ωB97M-V//r2SCAN+rVV10 with a CCSD(T) cluster correction predicts that the etch step (*O)2(*SiH)SiF + HF(g) → (*O)2SiF2 + *SiH2 (HF breaking the Si-Si dimer bond; O inserted in two of its back bonds) on Si(100)-(2×1):H with one H on each dimer atom (1.18 nm² cell) (remark: not checked against measurements) has an E_ads before reaction (negative = bound) of -0.25 eV and an energy change from the separated reactants to the product of -2.03 eV. ωB97M-V//r2SCAN+rVV10 predicts that the etch step (*O)2SiF(OH) + HF(g) → (*O)SiF2(OH) + *OH (HF breaking the Si-O back bond) on α-quartz SiO2(0001) with 9.7 Q2 silanols (OH groups) per nm² (1.44 nm² cell) (remark: not checked against measurements) has an E_ads before reaction (negative = bound) of -0.47 eV, an energy change from the separated reactants to the product of -0.06 eV and a reaction energy from the separated reactants to the product, at the best site found of -0.33 eV.